GFN1-xTB (tight binding) predicts that orthorhombic In₅P₂As₃ (Imm2, No. 44) ((010)-plane biaxial strain: +2%) (remark: without LO-TO splitting) has a highest zone-center phonon frequency of 330 cm⁻¹.
PBE gives Sn3PtS8 (R-3m) (+1.6% biaxial strain in the (0001) plane, other dimensions held) an energy relative to the unstrained cell of 2.981 meV/atom and a mean in-plane stress, positive in tension of 1.395 GPa.
PBEsol predicts that Zr4SiC (Imma) has a longest distance from Si to its first shell of neighbours of 2.578 Å.
r2SCAN predicts that monoclinic In₃AlSb₂As₂ (C2, No. 5) ((100)-plane biaxial strain: +1.6%) has a calculated smallest direct gap of 0.342 eV.